BiSbSeTe₂, 2D slab, +1% biaxial strain in its plane by HSEsol (remark: doubtful) -> E_vac − E_VBM 5.8 eV